Relaxed structures from a DFT study of AlH2 adsorbed on Al/Ru-terminated RuAl(110)

They can include metastable forms and reference structures, such as a clean host or a free molecule. Learned potentials proposed many of the starting structures, and made any amorphous part.

A slab (Al33H2Ru32), relaxed in rev-vdW-DF2 with the first 32 atoms held:
67
Lattice="10.3674 0 0 -3.4558 9.7744 0 0 0 22.5" pbc="T T F"
Ru 0.864 1.222 6
Al 3.456 1.222 6
Ru 6.048 1.222 6
Al 8.639 1.222 6
Al 0 3.665 6
Ru 2.592 3.665 6
Al 5.184 3.665 6
Ru 7.776 3.665 6
Ru -0.864 6.109 6
Al 1.728 6.109 6
Ru 4.32 6.109 6
Al 6.912 6.109 6
Al -1.728 8.553 6
Ru 0.864 8.553 6
Al 3.456 8.553 6
Ru 6.048 8.553 6
Al 0 0 8.116
Ru 2.592 0 8.116
Al 5.184 0 8.116
Ru 7.776 0 8.116
Ru -0.864 2.444 8.116
Al 1.728 2.444 8.116
Ru 4.32 2.444 8.116
Al 6.912 2.444 8.116
Al -1.728 4.887 8.116
Ru 0.864 4.887 8.116
Al 3.456 4.887 8.116
Ru 6.048 4.887 8.116
Ru -2.592 7.331 8.116
Al 0 7.331 8.116
Ru 2.592 7.331 8.116
Al 5.184 7.331 8.116
Ru 0.856 1.222 10.212
Al 3.448 1.227 10.217
Ru 6.042 1.222 10.209
Al 8.634 1.214 10.218
Al -0.003 3.661 10.211
Ru 2.586 3.674 10.221
Al 5.186 3.664 10.203
Ru 7.778 3.658 10.212
Ru -0.854 6.106 10.221
Ru 4.326 6.111 10.213
Al 6.919 6.103 10.217
Ru 6.05 8.547 10.209
Al -1.73 8.555 10.203
Ru 0.864 8.559 10.213
Al 3.462 8.561 10.175
Al 1.734 6.117 10.251
Al 10.326 0.005 12.343
Al 6.931 2.406 12.343
Ru 9.493 2.429 12.296
Ru 4.336 2.463 12.294
Al 3.446 4.911 12.306
Ru 6.051 4.852 12.3
Al 0.027 7.329 12.306
Ru -2.579 7.352 12.294
Ru 4.278 9.714 12.297
Ru -0.898 9.766 12.3
Al 5.137 0.027 12.352
Al 1.742 2.435 12.352
Ru 0.823 4.83 12.427
Al 8.627 4.897 12.352
Al 5.224 7.296 12.352
Ru 2.643 7.402 12.352
H 0.609 4.526 14.057
Al 1.739 6.125 14.281
H 1.845 6.274 15.86

A slab (Al33H2Ru32), relaxed in rev-vdW-DF2 with the first 32 atoms held:
67
Lattice="10.3674 0 0 -3.4558 9.7744 0 0 0 22.5" pbc="T T F"
Ru 0.864 1.222 6
Al 3.456 1.222 6
Ru 6.048 1.222 6
Al 8.639 1.222 6
Al 0 3.665 6
Ru 2.592 3.665 6
Al 5.184 3.665 6
Ru 7.776 3.665 6
Ru -0.864 6.109 6
Al 1.728 6.109 6
Ru 4.32 6.109 6
Al 6.912 6.109 6
Al -1.728 8.553 6
Ru 0.864 8.553 6
Al 3.456 8.553 6
Ru 6.048 8.553 6
Al 0 0 8.116
Ru 2.592 0 8.116
Al 5.184 0 8.116
Ru 7.776 0 8.116
Ru -0.864 2.444 8.116
Al 1.728 2.444 8.116
Ru 4.32 2.444 8.116
Al 6.912 2.444 8.116
Al -1.728 4.887 8.116
Ru 0.864 4.887 8.116
Al 3.456 4.887 8.116
Ru 6.048 4.887 8.116
Ru -2.592 7.331 8.116
Al 0 7.331 8.116
Ru 2.592 7.331 8.116
Al 5.184 7.331 8.116
Ru 0.862 1.218 10.207
Al 3.445 1.205 10.207
Ru 6.033 1.223 10.221
Al 8.637 1.224 10.203
Al 0.001 3.665 10.216
Ru 2.6 3.652 10.221
Al 5.184 3.665 10.24
Ru 7.769 3.679 10.221
Ru -0.861 6.112 10.207
Al 1.732 6.106 10.203
Ru 4.335 6.106 10.221
Al 6.924 6.125 10.207
Ru 0.862 8.549 10.207
Al -1.727 8.552 10.221
Al 3.456 8.552 10.216
Ru 6.05 8.556 10.207
Ru 7.795 0.006 12.298
Al 6.923 2.436 12.276
Ru 9.505 2.423 12.298
Al 1.695 2.453 12.345
Al -1.693 4.879 12.345
Ru 0.865 4.908 12.298
Al 3.447 4.894 12.277
Ru -2.586 7.339 12.31
Al -0.011 7.339 12.336
Ru 2.573 7.323 12.298
Al 5.165 7.36 12.345
Al 1.747 9.743 12.345
Al -3.444 9.766 12.338
Ru -0.87 9.766 12.309
Ru 4.263 2.36 12.417
Ru 6.107 4.969 12.416
H 4.035 2.079 14.069
H 6.326 5.255 14.069
Al 5.185 3.665 14.17
